DFT results

## Ge(110), with one F on each top Ge atom, etch step (*Ge)(*GeF)GeF2 + HF(g) → (*Ge)GeF3 + *GeHF (HF breaking the Ge-Ge chain bond; once the site has reacted with 1 F2), 1.36 nm² cell
r2SCAN+rVV10 results
remark: so low a frequency is only rough
ν_imag(TS) (lower bound): 119 cm⁻¹